{"formula": "Mn2Pd6B", "sg": "P4/mmm", "xc": "DFT (r2SCAN)", "NN Pd–B separation [Å]": 2.01, "NN Mn–Pd separation [Å]": 2.73}
{"formula": "C6H4N2O5", "sg": "P212121", "xc": "r2SCAN+rVV10", "enthalpy of formation [eV/atom]": -0.22}
{"formula": "Sr5Pt2Au", "sg": "I4/mcm", "xc": "DFT (r2SCAN)", "Fermi-level density of states g(EF) in the presence of SOC [per eV per atom]": 0.56}
{"formula": "AuScAs2O7", "sg": "C2", "xc": "r2SCAN shifted to the HSE06 gap+SOC", "RI (long-wavelength limit)": 1.93, "electronic dielectric constant": 3.71, "589 nm refractive index": 1.97, "zero-frequency electronic birefringence Δn(0)": 0.081, "birefringence at a wavelength of 589 nm": 0.083, "νd": 28}